- (101) face of alpha-cristobalite SiO$_{2}$ carrying 4.9 hydroxyls per square nanometre as single silanols, adsorbed product of the step O-SiMe3* + ZnEt2 → O-ZnEt* + SiMe3Et (earlier: SiMe3(NMe2) binds at O-H and loses NMe2 as HNMe2), surface coverage 0.61 nm⁻²: r2SCAN on r2SCAN+rVV10 geometries (remark: the product may have lower forms) vacuum level (VL) shift due to the adsorbate, referenced to the adsorbate-free surface -0.24 eV